Calculated properties

NiK2Cl5 (space group I4mm, no. 107)
functional: HSE06 hybrid DFT
mean atomic volume: 28.6 Å³ per atom

NiCu2AsS4 (space group I-42m, no. 121), (100) face, 5.2 Å thin film
functional: r2SCAN meta-GGA
electronic DOS in a window of about ±0.2 eV centered on the Fermi energy: 0.290 states/eV per atom